bcc-Mo asymmetric 52.2° Σ75 (3 -4 0)/(2 -11 10) grain boundary with Cl impurities, lowest-energy structure located, 5.37 solutes per nm² by GGA-PBEsol (remark: not checked against measurements; the solute changed the boundary's structure; a lower structure may exist) → Ē_seg per solute atom from the most stable bulk Mo site, negative if bound -3.17 eV